First-principles data

With r²SCAN, we obtain for Au2Ga2Al (space group P63/mmc) a field gradient Vzz (Ga) of -2.24 ×10²¹ V/m², a field gradient's asymmetry (Ga) of 0.00, a quadrupole coupling size (Ga) of 9.25 MHz, a highest NQR line (Ga) of 4.63 MHz, a field gradient Vzz (Al) of 1.49 ×10²¹ V/m² and a field gradient's asymmetry (Al) of 0.00.